compound & symmetry & functional & remark & energy relative to the composition-weighted average of Ti6As2O and Ti6P2O in their C2/m forms [meV atom⁻¹] \\
\hline
Ti6AsPO & Cm & HSE06 hybrid DFT & doubtful: it includes the strain energy of another functional's geometry & 1.019 \\